Computed values

Q: What does RPBE give for a pair made of antisite boron on the nitrogen sublattice and an interstitial hydrogen atom (B_N–H_i) in hexagonal BN (at the measured lattice, charge 0, Cs symmetry)?
A: The bond length H-B (the shortest at the defect) is 1.240 Å.